| crystal | space group | case | theory | remark | computed decrease in band gap [eV] | valence-band offset relative to the perfect crystal (positive when the edge is higher) [eV] | E$_{CBM}$ − E$_{CBM}$(perfect crystal) [eV] |
|---|---|---|---|---|---|---|---|
| SiC | P63mc | inclusion of four cubically stacked layers on (0001), both faces together, repeated every 55 Å | r²SCAN | not checked against measurements | 0.774 | 0.106 | -0.668 |